DFT results

r²SCAN+rVV10 gives tetragonal (P42/nmc) Hf0.75Zr0.25O2 with Ba on 6.25% of the cation sites and compensating vacancies on 3.12% of the O sites (stress-free, one quasi-random Hf23Zr7Ba2O62 cell) (remark: the tetragonal cell is distorted, and is tetragonal only on average) an effective coordination number around O of 3.3 and an average first-shell bond length of O of 2.143 Å.